Formula  Space group  Functional  Bulk modulus [GPa]
Ba3MgO4  Pm-3m  MACE-MPA-0 (machine-learned potential)  71
Pt3 Ti8 Zn1  C2/m  PBEsol  163
Al1 Mg1 Pb2 Y1  P3m1  PET-OMat-S (machine-learned potential)  47
Ag1 Ga3 Sc2  Pmm2  PET-OMat-S (machine-learned potential)  83
Mg1 Se3 Te1 Zn3  R3m  PET-MAD-S 1.6 (machine-learned potential)  53
Al3 As3 In1 Sb1  Pm  MACE-MPA-0 (machine-learned potential)  63
GaAl2AsP2  Cm  PBEsol  81
Ba2SrCaCu  P4/mmm  PET-OMat-S (machine-learned potential)  13
Bi1 In2 Ni1 Sn1  P3m1  HSE06  54
Mo3 S4 Se2 Ta1 Te2  P3m1  rVV10  51
Al1 Ga4 Sb5  Imm2  MACE-MPA-0 (machine-learned potential)  50
Nb7Ta  I4/mmm  PBEsol  186
Al3 As2 Ga3 P4  P3m1  PBEsol  80
Mg6 S1 Se5  C2/m  PET-OMat-S+D3(BJ) (machine-learned potential)  68
Ca2 Ni1 Pd1  Fm-3m  LDA  68
WIr2Ni  P4/mmm  HSE06  344